formula, symmetry, system, theory, result
CuCdPI, Pmm2, external pressure of 1 GPa, r²SCAN, density of states within about 0.2 eV of the Fermi level 0.436 states/eV per atom; mean Fermi velocity 4.392 10⁵ m/s
AgC6, P6/mmm, -, GFN1-xTB (tight binding), density of states within about 0.2 eV of the Fermi level 0.365 states/eV per atom